First-principles data

r²SCAN+rVV10 predicts that Ta₅W₂ [R-3m, No. 166] has a K_0 of 234 GPa.